{"formula": "palladium platinum selenide (PdPt3Se8)", "sg": "R-3, No. 148", "xc": "PBEsol", "volume per atom [Å^3/atom]": 19.3}
{"formula": "SnPb3", "sg": "P3m1", "xc": "WC", "electronic DOS in a window of about ±0.4 eV centered on the Fermi energy [states/eV per atom]": 0.311}
{"formula": "GdN", "sg": "Fm-3m", "case": "(001) surface, 9.8 Å film", "xc": "PBEsol", "electronic DOS in a window of about ±0.2 eV centered on the Fermi energy [states/eV per atom]": 0.023, "spin polarization P close to the Fermi level [%]": 55.13, "maximum local spin moment [Bohr magnetons]": 6.805}
{"formula": "ordered Sb2Se1.5Te1.5", "sg": "Pmn2_1, No. 31", "xc": "PET-MAD-S 1.6+D3(BJ) (machine-learned potential)", "volume per atom [Å^3/atom]": 30.6}